First-principles data

encounter complex in the gas-phase protolytic reaction of Ta(OH)I4 with H2O yielding Ta(OH)2I3 and HI, singlet
functional: ωB97X-D3(BJ)
Ta-I distance (bond that the reaction breaks): 2.69 Å
Ta-I Mayer bond order (bond that the reaction breaks): 1.09
H-O distance (bond that the reaction breaks): 0.97 Å
H-O Mayer bond order (bond that the reaction breaks): 0.93
Ta-O distance (bond that the reaction forms): 2.30 Å
Ta-O Mayer bond order (bond that the reaction forms): 0.41

saddle point of the gas-phase TaI5 + HN(CH3)2 → Ta(N(CH3)2)I4 + HI protolysis step, singlet path, step 2 of 2
functional: ωB97X-D3(BJ)
Ta-I distance (bond that the reaction breaks): 4.36 Å
Ta-I Mayer bond order (bond that the reaction breaks): 0.09
H-N distance (bond that the reaction breaks): 1.43 Å
H-N Mayer bond order (bond that the reaction breaks): 0.24
Ta-N distance (bond that the reaction forms): 2.07 Å
Ta-N Mayer bond order (bond that the reaction forms): 0.90